Simulation summary

Formula  Space group  System  Method  Result
Mo2B  I4/m  spin-orbit: if heavy  anisotropic Eliashberg theory in r2SCAN  superconducting temperature by anisotropic Eliashberg theory in r2SCAN, with any correction for spin-orbit coupling 9.1 K
Y3AlN  Pm-3m  -  anisotropic Eliashberg theory in r2SCAN  superconducting temperature by anisotropic Eliashberg theory in r2SCAN, with any correction for spin-orbit coupling 0.0 K
LiAl₇  P4/mmm, tetragonal  -  anisotropic Eliashberg theory in r2SCAN  superconducting temperature by anisotropic Eliashberg theory in r2SCAN, with any correction for spin-orbit coupling 0.8 K
MgMoB4  P6/mmm  spin-orbit: if heavy  anisotropic Eliashberg theory in r2SCAN  superconducting temperature by anisotropic Eliashberg theory in r2SCAN, with any correction for spin-orbit coupling 0.2 K
BaAlGe  P6₃/mmc, hexagonal  spin-orbit: if heavy  anisotropic Eliashberg theory in r2SCAN  superconducting temperature by anisotropic Eliashberg theory in r2SCAN, with any correction for spin-orbit coupling 7.9 K
NbMoN  I4₁md, tetragonal  spin-orbit: if heavy  anisotropic Eliashberg theory in r2SCAN  superconducting temperature by anisotropic Eliashberg theory in r2SCAN, with any correction for spin-orbit coupling 3.5 K
Sc₂NbC₃  Immm, orthorhombic  spin-orbit: if heavy  anisotropic Eliashberg theory in r2SCAN  superconducting temperature by anisotropic Eliashberg theory in r2SCAN, with any correction for spin-orbit coupling 1.5 K
Pd₄S  P4̄2₁c, tetragonal  -  anisotropic Eliashberg theory in r2SCAN  superconducting temperature by anisotropic Eliashberg theory in r2SCAN, with any correction for spin-orbit coupling 0.1 K
NbTcSi  P-62m  spin-orbit: if heavy  anisotropic Eliashberg theory in r2SCAN  superconducting temperature by anisotropic Eliashberg theory in r2SCAN, with any correction for spin-orbit coupling 15.1 K
VSi₂  Ccce, orthorhombic  spin-orbit: if heavy  anisotropic Eliashberg theory in r2SCAN  superconducting temperature by anisotropic Eliashberg theory in r2SCAN, with any correction for spin-orbit coupling 0.5 K
InAs₂Se₂  R3̄m, rhombohedral  spin-orbit: if heavy  anisotropic Eliashberg theory in r2SCAN  superconducting temperature by anisotropic Eliashberg theory in r2SCAN, with any correction for spin-orbit coupling 1.4 K
ZrNbN  P4/mmm, tetragonal  spin-orbit: if heavy  anisotropic Eliashberg theory in r2SCAN  superconducting temperature by anisotropic Eliashberg theory in r2SCAN, with any correction for spin-orbit coupling 5.3 K
ordered Ga₀.₄Al₀.₆  R3̄m, rhombohedral  spin-orbit: if heavy  anisotropic Eliashberg theory in r2SCAN  superconducting temperature by anisotropic Eliashberg theory in r2SCAN, with any correction for spin-orbit coupling 2.8 K
ScTi₄N₅  I4/mmm, tetragonal  spin-orbit: if heavy  anisotropic Eliashberg theory in r2SCAN  superconducting temperature by anisotropic Eliashberg theory in r2SCAN, with any correction for spin-orbit coupling 12.4 K
V₃B₈  Fmmm, orthorhombic  spin-orbit: if heavy  anisotropic Eliashberg theory in r2SCAN  superconducting temperature by anisotropic Eliashberg theory in r2SCAN, with any correction for spin-orbit coupling 0.5 K
Nb₉AuIn  I4mm, tetragonal  spin-orbit: if heavy  Eliashberg theory (on r2SCAN's linear response, with PBEsol's spin-orbit correction)  superconducting temperature by anisotropic Eliashberg theory in r2SCAN, with any correction for spin-orbit coupling 7.2 K; electron-phonon coupling λ 1.32; logarithmic mean energy of the phonons that couple in r2SCAN, with any correction for spin-orbit coupling 6.1 meV; Sommerfeld coefficient γ in r2SCAN, with any correction for spin-orbit coupling 55.05 mJ/(mol K²); London penetration depth without defects in r2SCAN, with any correction for spin-orbit coupling 78 nm; coherence length without defects 25 nm